Q: What does r²SCAN, for the best-conducting or the mean polarisation give for orthorhombic Sr₃GaGe₃ in Imm2 (remark: above a zero of ε1 at 1.17 eV that is too damped to count)?
A: The energy ħω_pl of the lowest plasma resonance (highest-conductivity or mean polarisation) is 12.51 eV.

Task: estimate the r²SCAN, for the best-conducting or the mean polarisation result for tetragonal Th₂AlH₄ in I4/mcm (remark: above a zero of ε1 at 1.18 eV that is too damped to count).
Answer: energy ħω_pl of the lowest plasma resonance (highest-conductivity or mean polarisation) 15.68 eV

Task: estimate the r²SCAN+rVV10, for the best-conducting or the mean polarisation result for orthorhombic Zr₃IrN in Cmcm (remark: above a zero of ε1 at 1.20 eV that is too damped to count).
Answer: energy ħω_pl of the lowest plasma resonance (highest-conductivity or mean polarisation) 14.07 eV

Q: What does r²SCAN, for the best-conducting or the mean polarisation give for Ti2NbSn in Cmcm (remark: above a zero of ε1 at 0.88 eV that is too damped to count)?
A: The energy ħω_pl of the lowest plasma resonance (highest-conductivity or mean polarisation) is 18.03 eV.